Computed values

## amorphous 3:1:2 indium-gallium-zinc oxide, Ga atom (bonded to 4 O; 3.51 Å from the defect) at interstitial H (charge +1; as a hydroxyl; nearest metals Ga at 2.7 Å, In at 2.8 Å, In at 2.8 Å, In at 2.8 Å and Zn at 2.9 Å)
DFT-r2SCAN results
remark: not checked against measurements; a learned potential made the glass; includes a lasting rearrangement of the glass; without the cell's charged background, about 0.2 eV higher per unit of positive charge; with the core hole its sign may differ
initial-state Ga 1s core-level shift (CLS) from the mean Ga binding energy in the defect-free film: 0.50 eV
initial-state contribution to the Ga 1s binding energy shift, referenced to the same atom with no defect present: -0.01 eV

## low-density non-crystalline InGaZnO4 (mass density 5.53 g/cm³), Ga atom (bonded to 5 O; to 6 O without the defect; 2.73 Å from the defect) at interstitial H (charge +1; as a hydroxyl; nearest metals Zn at 2.5 Å, Ga at 2.7 Å, In at 2.8 Å, Zn at 2.9 Å and Zn at 3.0 Å)
DFT-r2SCAN results
remark: not checked against measurements; a learned potential made the glass; without the cell's charged background, about 0.2 eV higher per unit of positive charge; with the core hole its sign may differ
initial-state Ga 1s core-level shift (CLS) from the mean Ga binding energy in the defect-free film: 0.42 eV
initial-state contribution to the Ga 1s binding energy shift, referenced to the same atom with no defect present: 0.39 eV

## amorphous 2:3:1 indium-gallium-zinc oxide, Ga atom (bonded to 5 O; 3.79 Å from the defect) at an O vacancy (charge +2; the missing O was bonded to 1 In, 1 Ga and 1 Zn; nearest metals In at 2.8 Å, Zn at 2.9 Å, Ga at 3.1 Å, In at 3.3 Å and Ga at 3.5 Å)
DFT-r2SCAN results
remark: not checked against measurements; a learned potential made the glass; includes a lasting rearrangement of the glass; without the cell's charged background, about 0.2 eV higher per unit of positive charge; with the core hole its sign may differ
initial-state Ga 1s core-level shift (CLS) from the mean Ga binding energy in the defect-free film: 0.22 eV
initial-state contribution to the Ga 1s binding energy shift, referenced to the same atom with no defect present: 0.05 eV

## amorphous 2:2:1 indium-gallium-zinc oxide, Ga atom (bonded to 5 O; 3.88 Å from the defect) at interstitial H (charge -1; as H on metal; nearest metals Zn at 1.8 Å, In at 1.8 Å, Ga at 2.5 Å, Ga at 3.1 Å and In at 3.2 Å)
DFT-r2SCAN results
remark: not checked against measurements; a learned potential made the glass; usually not the lowest form at this charge; without the cell's charged background, about 0.2 eV higher per unit of positive charge; with the core hole its sign may differ
initial-state Ga 1s core-level shift (CLS) from the mean Ga binding energy in the defect-free film: -0.34 eV
initial-state contribution to the Ga 1s binding energy shift, referenced to the same atom with no defect present: -0.12 eV

## amorphous 1:3:2 indium-gallium-zinc oxide, Ga atom (neighbours O at 1.81, 1.82 and 1.87 Å; H at 1.65 Å; nearest metal Ga at 2.81 Å; 1.65 Å from the defect) at an O vacancy holding one H (charge +1; as H on metal; the missing O was bonded to 3 Ga; nearest metals Ga at 1.7 Å, Ga at 2.0 Å, Ga at 2.2 Å, Ga at 3.5 Å and Ga at 3.5 Å)
DFT-r2SCAN results
remark: not checked against measurements; a learned potential made the glass; without the cell's charged background, about 0.2 eV higher per unit of positive charge; with the core hole its sign may differ
initial-state Ga 1s core-level shift (CLS) from the mean Ga binding energy in the defect-free film: 0.37 eV
initial-state contribution to the Ga 1s binding energy shift, referenced to the same atom with no defect present: 0.29 eV

## amorphous In-Ga-Zn oxide (In:Ga:Zn = 1:4:1), Ga atom (bonded to 5 O; 3.64 Å from the defect) at an O vacancy holding one H (charge -1; as H on metal; the missing O was bonded to 3 Ga; nearest metals Ga at 1.8 Å, Ga at 2.2 Å, Ga at 2.4 Å, Ga at 2.8 Å and Zn at 3.2 Å)
DFT-r2SCAN results
remark: not checked against measurements; a learned potential made the glass; it may ionize in a larger cell; metals trap two of the electrons, and in HSE06 such forms are almost never as stable as charge +1; without the cell's charged background, about 0.2 eV higher per unit of positive charge; with the core hole its sign may differ
initial-state Ga 1s core-level shift (CLS) from the mean Ga binding energy in the defect-free film: -0.21 eV
initial-state contribution to the Ga 1s binding energy shift, referenced to the same atom with no defect present: -0.30 eV

## amorphous 1:3:6 indium-gallium-zinc oxide, Ga atom (with a share of the trapped electrons; neighbours O at 1.82, 1.85 and 1.91 Å; nearest metal Zn at 2.59 Å; 1.65 Å from the defect) at an O vacancy (charge 0; the missing O was bonded to 2 Ga and 2 Zn; nearest metals Ga at 1.4 Å, Ga at 1.6 Å, Zn at 2.1 Å, Zn at 2.5 Å and Zn at 3.3 Å)
DFT-r2SCAN results
remark: not checked against measurements; a learned potential made the glass; with the core hole its sign may differ
initial-state Ga 1s core-level shift (CLS) from the mean Ga binding energy in the defect-free film: -0.02 eV
initial-state contribution to the Ga 1s binding energy shift, referenced to the same atom with no defect present: 0.15 eV

## amorphous Ga-Zn mixed oxide with a molar Ga-to-Zn ratio of 5:1, Ga atom (bonded to 5 O; to 4 O without the defect; 3.42 Å from the defect) at interstitial H (charge -1; as H on metal; nearest metals Ga at 1.6 Å, Ga at 2.1 Å, Ga at 3.0 Å, Ga at 3.1 Å and Zn at 3.3 Å)
DFT-r2SCAN results
remark: not checked against measurements; a learned potential made the glass; usually not the lowest form at this charge; includes a lasting rearrangement of the glass; without the cell's charged background, about 0.2 eV higher per unit of positive charge; with the core hole its sign may differ
initial-state Ga 1s core-level shift (CLS) from the mean Ga binding energy in the defect-free film: -0.20 eV
initial-state contribution to the Ga 1s binding energy shift, referenced to the same atom with no defect present: -0.22 eV

## amorphous 1:1:2 indium-gallium-zinc oxide, Ga atom (bonded to 4 O; 3.55 Å from the defect) at an O vacancy holding one H (charge +1; as H on metal; the missing O was bonded to 1 In, 1 Ga and 2 Zn; nearest metals In at 2.0 Å, Zn at 2.3 Å, Zn at 2.4 Å, Ga at 2.7 Å and Zn at 3.5 Å)
DFT-r2SCAN results
remark: not checked against measurements; a learned potential made the glass; includes a lasting rearrangement of the glass; without the cell's charged background, about 0.2 eV higher per unit of positive charge; with the core hole its sign may differ
initial-state Ga 1s core-level shift (CLS) from the mean Ga binding energy in the defect-free film: -0.36 eV
initial-state contribution to the Ga 1s binding energy shift, referenced to the same atom with no defect present: -0.06 eV

## amorphous In-Ga oxide (In:Ga = 2:1), Ga atom (bonded to 5 O; 3.92 Å from the defect) at interstitial H (charge +1; as a hydroxyl; nearest metals In at 2.5 Å, In at 2.6 Å, Ga at 2.6 Å, In at 2.6 Å and In at 2.7 Å)
DFT-r2SCAN results
remark: not checked against measurements; a learned potential made the glass; without the cell's charged background, about 0.2 eV higher per unit of positive charge; with the core hole its sign may differ
initial-state Ga 1s core-level shift (CLS) from the mean Ga binding energy in the defect-free film: -0.30 eV
initial-state contribution to the Ga 1s binding energy shift, referenced to the same atom with no defect present: 0.04 eV

## amorphous In-Ga mixed oxide with a molar In-to-Ga ratio of 3:1, Ga atom (neighbours O at 1.81, 1.83 and 1.92 Å; H at 1.60 Å; nearest metal Ga at 3.06 Å; 1.6 Å from the defect) at an O vacancy holding two H (charge +2; as one H on metal and a hydroxyl; the missing O was bonded to 2 In and 2 Ga; nearest metals Ga at 2.0 Å, In at 2.2 Å, Ga at 2.2 Å, In at 2.7 Å and Ga at 3.4 Å)
DFT-r2SCAN results
remark: not checked against measurements; a learned potential made the glass; without the cell's charged background, about 0.2 eV higher per unit of positive charge; with the core hole its sign may differ
initial-state Ga 1s core-level shift (CLS) from the mean Ga binding energy in the defect-free film: 0.62 eV
initial-state contribution to the Ga 1s binding energy shift, referenced to the same atom with no defect present: 0.89 eV

## amorphous In-Ga-Zn oxide (In:Ga:Zn = 2:1:2), Ga atom (bonded to 5 O; 3.65 Å from the defect) at an O vacancy holding two H (charge +2; as one H on metal and a hydroxyl; the missing O was bonded to 1 In, 1 Ga and 2 Zn; nearest metals Zn at 1.8 Å, Zn at 2.0 Å, Ga at 2.2 Å, In at 2.9 Å and Zn at 3.3 Å)
DFT-r2SCAN results
remark: not checked against measurements; a learned potential made the glass; without the cell's charged background, about 0.2 eV higher per unit of positive charge; with the core hole its sign may differ
initial-state Ga 1s core-level shift (CLS) from the mean Ga binding energy in the defect-free film: 0.19 eV
initial-state contribution to the Ga 1s binding energy shift, referenced to the same atom with no defect present: -0.07 eV

## amorphous Ga2O3, Ga atom (neighbours O at 1.83, 1.84 and 1.87 Å; H at 1.57 Å; nearest metal Ga at 2.87 Å; 1.57 Å from the defect) at interstitial H (charge -1; as H on metal; nearest metals Ga at 1.6 Å, Ga at 1.9 Å, Ga at 2.8 Å, Ga at 2.9 Å and Ga at 2.9 Å)
DFT-r2SCAN results
remark: not checked against measurements; a learned potential made the glass; usually not the lowest form at this charge; without the cell's charged background, about 0.2 eV higher per unit of positive charge; with the core hole its sign may differ
initial-state Ga 1s core-level shift (CLS) from the mean Ga binding energy in the defect-free film: 0.09 eV
initial-state contribution to the Ga 1s binding energy shift, referenced to the same atom with no defect present: -0.18 eV

## amorphous In-Ga-Zn oxide (In:Ga:Zn = 5:1:6), Ga atom (bonded to 4 O; 3.63 Å from the defect) at interstitial H (charge -1; as H on metal; nearest metals Zn at 1.6 Å, Zn at 1.7 Å, In at 2.7 Å, In at 3.4 Å and Ga at 3.6 Å)
DFT-r2SCAN results
remark: not checked against measurements; a learned potential made the glass; usually not the lowest form at this charge; includes a lasting rearrangement of the glass; without the cell's charged background, about 0.2 eV higher per unit of positive charge; with the core hole its sign may differ
initial-state Ga 1s core-level shift (CLS) from the mean Ga binding energy in the defect-free film: -0.37 eV
initial-state contribution to the Ga 1s binding energy shift, referenced to the same atom with no defect present: -0.19 eV

## amorphous In-Ga mixed oxide with a molar In-to-Ga ratio of 1:1, Ga atom (bonded to 4 O and 1 H; to 5 O without the defect; 1.89 Å from the defect) at an O vacancy holding one H (charge -1; as H on metal; the missing O was bonded to 1 In and 2 Ga; nearest metals Ga at 1.9 Å, Ga at 2.0 Å, In at 2.2 Å, In at 3.1 Å and Ga at 3.2 Å)
DFT-r2SCAN results
remark: not checked against measurements; a learned potential made the glass; it may ionize in a larger cell; metals trap two of the electrons, and in HSE06 such forms are almost never as stable as charge +1; without the cell's charged background, about 0.2 eV higher per unit of positive charge; with the core hole its sign may differ
initial-state Ga 1s core-level shift (CLS) from the mean Ga binding energy in the defect-free film: 0.67 eV
initial-state contribution to the Ga 1s binding energy shift, referenced to the same atom with no defect present: 0.36 eV

## amorphous 1:2:1 indium-gallium-zinc oxide, Ga atom (bonded to 4 O; to 5 O without the defect; 3.78 Å from the defect) at an O vacancy holding one H (charge -1; as H on metal; the missing O was bonded to 2 In and 1 Ga; nearest metals Ga at 1.6 Å, In at 1.9 Å, In at 2.3 Å, In at 3.2 Å and Zn at 3.3 Å)
DFT-r2SCAN results
remark: not checked against measurements; a learned potential made the glass; metals trap two of the electrons, and in HSE06 such forms are almost never as stable as charge +1; without the cell's charged background, about 0.2 eV higher per unit of positive charge; with the core hole its sign may differ
initial-state Ga 1s core-level shift (CLS) from the mean Ga binding energy in the defect-free film: -0.21 eV
initial-state contribution to the Ga 1s binding energy shift, referenced to the same atom with no defect present: 0.04 eV

## amorphous Ga-Zn mixed oxide with a molar Ga-to-Zn ratio of 1:1, Ga atom (bonded to 4 O; 3.16 Å from the defect) at an O vacancy (charge +2; the missing O was bonded to 2 Ga and 1 Zn; nearest metals Ga at 1.9 Å, Ga at 2.0 Å, Zn at 2.2 Å, Zn at 3.1 Å and Ga at 3.2 Å)
DFT-r2SCAN results
remark: not checked against measurements; a learned potential made the glass; without the cell's charged background, about 0.2 eV higher per unit of positive charge; with the core hole its sign may differ
initial-state Ga 1s core-level shift (CLS) from the mean Ga binding energy in the defect-free film: 0.48 eV
initial-state contribution to the Ga 1s binding energy shift, referenced to the same atom with no defect present: 0.55 eV

## amorphous In-Ga-Zn oxide (In:Ga:Zn = 4:1:1), Ga atom (bonded to 4 O; 2.69 Å from the defect) at an O vacancy holding one H (charge +1; as H on metal; the missing O was bonded to 1 In and 2 Ga; nearest metals Ga at 1.8 Å, In at 2.3 Å, Ga at 2.7 Å, In at 3.6 Å and In at 3.6 Å)
DFT-r2SCAN results
remark: not checked against measurements; a learned potential made the glass; without the cell's charged background, about 0.2 eV higher per unit of positive charge; with the core hole its sign may differ
initial-state Ga 1s core-level shift (CLS) from the mean Ga binding energy in the defect-free film: 0.19 eV
initial-state contribution to the Ga 1s binding energy shift, referenced to the same atom with no defect present: 0.34 eV

## amorphous 2:1:1 indium-gallium-zinc oxide, Ga atom (bonded to 5 O; 2.73 Å from the defect) at interstitial H (charge +1; as a hydroxyl; nearest metals Zn at 2.5 Å, Ga at 2.5 Å, In at 2.6 Å, Ga at 2.7 Å and In at 2.8 Å)
DFT-r2SCAN results
remark: not checked against measurements; a learned potential made the glass; without the cell's charged background, about 0.2 eV higher per unit of positive charge; with the core hole its sign may differ
initial-state Ga 1s core-level shift (CLS) from the mean Ga binding energy in the defect-free film: 0.13 eV
initial-state contribution to the Ga 1s binding energy shift, referenced to the same atom with no defect present: -0.04 eV

## amorphous 4:2:3 indium-gallium-zinc oxide, Ga atom (with a share of the trapped electrons; neighbours O at 1.89, 1.92 and 1.92 Å; nearest metal Zn at 2.53 Å; 1.62 Å from the defect) at an O vacancy (charge 0; the missing O was bonded to 1 In, 1 Ga and 1 Zn; nearest metals Ga at 1.6 Å, Zn at 1.7 Å, In at 2.3 Å, In at 3.0 Å and Zn at 3.1 Å)
DFT-r2SCAN results
remark: not checked against measurements; a learned potential made the glass; with the core hole its sign may differ
initial-state Ga 1s core-level shift (CLS) from the mean Ga binding energy in the defect-free film: 0.04 eV
initial-state contribution to the Ga 1s binding energy shift, referenced to the same atom with no defect present: 0.16 eV